First-principles data

* atomic H adsorbed on Al/Cu-terminated η2-CuAl(001) (axes b < c < a): rev-vdW-DF2 d_min(H–Al), adsorbate H to surface Al 1.60 Å